Computed values

With r2SCAN+rVV10, we obtain for monoclinic P21/c ZrO₂ doped with 6.25% Ge on the cation sites (on a (001) polar-phase template at -1% epitaxial strain, in its own energetically favored orientation, one Zr₃₀Ge₂O₆₄ quasirandom configuration) a β angle of 97.8 °, an average volume per cation of 34.44 Å3 and a half the trace of the in-plane stress tensor (tensile positive) of -2.0 GPa. With r2SCAN+rVV10, we obtain for m-ZrO₂ (space group P21/c) with substitutional La at 12.5% and Ti at 6.25% of cation sites plus charge-compensating vacancies at 3.12% of O sites (fully relaxed, single Zr₂₆La₄Ti₂O₆₂ SQS) a β angle of 98.2 ° and an average volume per cation of 35.94 Å3. With r2SCAN+rVV10, we obtain for vacancy-compensated Zn-doped ZrO₂ (monoclinic, P21/c) with 3.12% Zn on cation sites and 1.56% vacancies on O sites (fully relaxed, single Zr₃₁ZnO₆₃ SQS) a β angle of 99.3 ° and an average volume per cation of 35.02 Å3. With r2SCAN+rVV10, we obtain for monoclinic P21/c HfO₂ doped with 6.25% Ti on the cation sites (on a (001) polar-phase template at -3% epitaxial strain, in its own energetically favored orientation, one Hf₃₀Ti₂O₆₄ quasirandom configuration) a β angle of 97.7 °, an average volume per cation of 32.63 Å3 and a half the trace of the in-plane stress tensor (tensile positive) of -14.7 GPa. Calculations on monoclinic (P21/c) HfO2 with Fe on 6.25% of the cation sites and compensating vacancies on 1.56% of the O sites (stress-free, one quasi-random Hf30Fe2O63 cell) with r2SCAN+rVV10 yield a β angle of 99.3 °, an average volume per cation of 34.11 Å3 and a net spin magnetization per simulation cell (FM initial moments) of 10 Bohr magnetons. With r2SCAN+rVV10, we obtain for monoclinic (P21/c) HfO2 with Sn on 6.25% of the cation sites (stress-free, one quasi-random Hf30Sn2O64 cell) a β angle of 99.1 ° and an average volume per cation of 34.28 Å3. With r2SCAN+rVV10, we obtain for monoclinic (P21/c) Hf0.5Zr0.5O2 with Mn on 3.12% of the cation sites and compensating vacancies on 1.56% of the O sites (stress-free, one quasi-random Zr16Hf15MnO63 cell) a β angle of 99.3 °, an average volume per cation of 34.67 Å3 and a net spin magnetization per simulation cell (FM initial moments) of 5 Bohr magnetons. Calculations on monoclinic (P21/c) HfO2 with Al on 6.25% of the cation sites and compensating vacancies on 1.56% of the O sites (stress-free, one quasi-random Hf30Al2O63 cell) with r2SCAN+rVV10 yield a β angle of 99.3 ° and an average volume per cation of 34.02 Å3. With r2SCAN+rVV10, we obtain for monoclinic (P21/c) Hf0.5Zr0.5O2 with Sc on 18.8% of the cation sites and compensating vacancies on 4.69% of the O sites (stress-free, one quasi-random Hf13Zr13Sc6O61 cell) a β angle of 99.0 ° and an average volume per cation of 34.45 Å3. Calculations on monoclinic (P21/c) Hf0.5Zr0.5O2 with Sc on 12.5% of the cation sites and Ta on 12.5% of the cation sites (stress-free, one quasi-random Hf12Zr12Sc4Ta4O64 cell) with r2SCAN+rVV10 yield a β angle of 99.2 ° and an average volume per cation of 34.09 Å3. Calculations on monoclinic (P21/c) HfO2 with In on 6.25% of the cation sites and compensating vacancies on 1.56% of the O sites (clamped to the polar phase's (001) plane at 0% biaxial strain, in its own lowest orientation, one quasi-random Hf30In2O63 cell) with r2SCAN+rVV10 yield a β angle of 98.7 °, an average volume per cation of 34.20 Å3 and a half the trace of the in-plane stress tensor (tensile positive) of -0.6 GPa. With r2SCAN+rVV10, we obtain for monoclinic (P21/c) HfO₂ with La on 12.5% of cation sites and F on 6.25% of anion sites (fully relaxed, single Hf₂₈La₄O₆₀F₄ SQS) a β angle of 98.7 ° and an average volume per cation of 36.04 Å3. With r2SCAN+rVV10, we obtain for monoclinic P21/c ZrO₂ doped with 3.12% C on the cation sites (fully relaxed, single Zr₃₁CO₆₄ SQS) a β angle of 99.3 ° and an average volume per cation of 35.17 Å3. Calculations on monoclinic (P21/c) Hf0.5Zr0.5O2 with Sm on 6.25% of the cation sites and compensating vacancies on 1.56% of the O sites (stress-free, one quasi-random Hf15Zr15Sm2O63 cell) with r2SCAN+rVV10 yield a β angle of 99.1 ° and an average volume per cation of 35.34 Å3. With r2SCAN+rVV10, we obtain for monoclinic (P21/c) ZrO2 with Si on 6.25% of the cation sites (clamped to the polar phase's (001) plane at -3% biaxial strain, in its own lowest orientation, one quasi-random Zr30Si2O64 cell) a β angle of 97.3 °, an average volume per cation of 33.93 Å3 and a half the trace of the in-plane stress tensor (tensile positive) of -8.3 GPa. With r2SCAN+rVV10, we obtain for Y-Ta co-doped m-ZrO₂ (P21/c), 12.5 cat% Y and 12.5 cat% Ta (fully relaxed, single Zr₂₄Y₄Ta₄O₆₄ SQS) a β angle of 98.9 ° and an average volume per cation of 35.13 Å3.